At the HSEsol level, tetragonal Si1 Ti1 V1 (No. 129) ([100] axis strained uniaxially by +2%) shows a computed electronic band gap of 0.00 eV. At the HISS level, Ca2Li2SeTeF2 (P4mm) shows a computed electronic band gap of 3.17 eV.